DFT results

Calculations on SnO, doped with 10^18.5 cm⁻³ Na, grown at 300 °C with anion share 1 and 10^−2 bar of hydrogen, annealed at 250 °C with r2SCAN (remark: hydrogen from H2 or its compound with the anion, whichever gives it the lower chemical potential; in holes, at the solubility limit) yield a log10 of the maximum achievable doping in cm⁻³ of 19.42.

Calculations on zirconium manganese aluminum arsenide (Zr$_3$Mn$_3$AlAs$_2$) (P-62m, #189) with r2SCAN yield a mass density of 6.68 g cm⁻³, a cohesive energy (E$_{coh}$) of 4.79 eV atom⁻¹ and a DOS(E$_F$) of 0.341 per eV per atom.

Calculations on the (110) surface of L12 ScPt3 (Pm-3m) with PBE yield a surface energy of 2.0 J/m².

With PBE, we obtain for the (100) facet of intermetallic Th$_4$Sn$_3$ (I-43d, #220) a surface energy of 1.1 J/m².

With r2SCAN+rVV10, we obtain for TlInF6 (R-3) an electron effective mass m* of 0.53 m0.

With r2SCAN, we obtain for the (101) facet of lanthanum palladium silicide (LaPdSi$_3$) (I4mm, #107) a surface energy of 1.2 J/m².

With r2SCAN+rVV10, we obtain for zinc beryllium selenide (ZnBeSe$_2$) (Pna2$_1$, #33) a heat of formation of -0.9 eV atom⁻¹.

With PBE, we obtain for the (10-12) facet of barium silver arsenide (BaAgAs) (P6$_3$/mmc, #194) a WF of 3.1 eV.

Calculations on intermetallic CaMg$_2$Bi$_2$ (P-3m1, #164) with r2SCAN+rVV10 yield a lowest antisite pair formation energy of 1.38 eV.

Calculations on bismuth sesquioxide (P-3m1, #164) with r2SCAN+rVV10 yield a heat of formation of -1.3 eV atom⁻¹. As measured, Bi2O3 (P21/c) has a formation enthalpy of -138 kcal/mol (298 K).

With vdW-DF-cx, we obtain for defect chalcopyrite zinc aluminum selenide a heat of formation of -0.8 eV atom⁻¹.

Calculations on GaAs containing 10^19.55 Zn atoms/cm³, grown at 875 °C and anion richness 0.45 (0 = anion-poor, 1 = anion-rich) with HSE (33% exact exchange) with PBEsol spin-orbit shift yield an acceptor transition level relative to the VBM of 0.0236 eV.